First-principles data

[r2SCAN and PBEsol+U] Cu2FeSnS4 (space group I-42m): highest LO frequency of the IR-active modes = 339 cm⁻¹
[DFT-r2SCAN] Bi4Pd4Zr3 (space group I-42m): C11 = 142 GPa, C12 = 80.7 GPa, C13 = 78.4 GPa, C33 = 141 GPa, C44 = 42.6 GPa, C66 = 49.0 GPa